Computed values

With r²SCAN, we obtain for the (201) surface of Fe6RhSi in P4/mmm a surface energy γ of 2.4 J/m².